Simulation summary

- dissociation of adsorbed SiF4 into adsorbed SiF3 and F on Mo(110): rev-vdW-DF2 (remark: not checked against measurements) reaction energy E_rxn, non-interacting separate adsorbates -0.96 eV
- otherwise clean Ge(001) 2×1 surface with one substitutional B atom dimerised with the first atom, reaction Cl* + H* → HCl(g) (recombinative desorption) at neighbouring atoms of two dimers in one row (Ge-Cl and Ge-H), slab model with a 2.56 nm² lateral cell: HSE06-D3(BJ)//r2SCAN+rVV10 (remark: not checked against measurements) reaction energy ΔE_r to the isolated products 1.76 eV, E_rxn, adsorbed final state, no desorption 1.49 eV, desorption energy of the gas-phase product 0.28 eV
- amorphous Si3N4 film surface with NH2 and NH site densities of 4.3 and 4.3 nm⁻², respectively, reaction N-H* + WOCl4 → N-WCl4(OH)*, 1.16 nm² of surface per supercell: optB88-vdW//r2SCAN+rVV10 (remark: not checked against measurements; its edge-sharing tetrahedra may be unusually reactive; one patch of a glass that a learned potential made; other bonds change too; the slab has a lower form) ΔE, separated reactants → adsorbed products, annealed surface -1.55 eV
- non-crystalline Al2O3 with 7.2 surface OH groups per square nanometer, reaction [C2H3O2]* + MoCp2H2 → H* + [C2H3O2]MoH(C5H5)2* (MoCp2H2 = bis(cyclopentadienyl)dihydridomolybdenum) at a full inhibitor layer of acetic acid (bound by AcOH + OH* → C2H3O2* + H2O; 5.4 per nm²), less one molecule per cell,, 1.11 nm² of surface per supercell: r2SCAN+rVV10 (remark: not checked against measurements; one patch of a glass that a learned potential made; the reference layer relaxed to a lower form; the slab has a lower form) ΔE_rxn (separated reactants → adsorbed products) 1.24 eV
- CH3CH(CH3)NCHCNCH(CH3)CH3* → CH3CH(CH3)NCHCNC(CH3)CH3* + H* on the Si-terminated NiSi2(111) surface: optB88-vdW//rev-vdW-DF2 (remark: not checked against measurements) reaction energy E_rxn, non-interacting separate adsorbates 0.33 eV
- bare (110) face of tungsten, reaction FC6H4NH2 → C6H5FN* + H* (by C-H scission), 1.13 nm² of surface per supercell: r2SCAN+rVV10 (remark: not checked against measurements) ΔE_rxn (separated reactants → adsorbed products) -3.68 eV
- methylated amorphous SiO2 with 2.8 × 10¹⁴ Si-CH3/cm² and 1.4 × 10¹⁴ OH/cm² (SiOCH model), reaction O-H* + SiMe3(NHSiMe3) → O-SiMe3* + SiMe3(NH2) (SiMe3(NHSiMe3) = hexamethyldisilazane), 1.45 nm² of surface per supercell: r2SCAN+rVV10 (remark: not checked against measurements; one patch of a glass that a learned potential made; the slab may have a lower form) ΔE_rxn (separated reactants → adsorbed products) -1.26 eV, E(separated products) − E(separated reactants) -0.82 eV, E_des of the gaseous product 0.44 eV
- the reaction Rh(C2H4)(Cp)* → Rh(C2H4)* + (Cp)* on Si-terminated MnP-type RhSi(011) (axes b < a < c): rev-vdW-DF2 (remark: this method puts whole depositions too far uphill) reaction energy E_rxn, non-interacting separate adsorbates 0.01 eV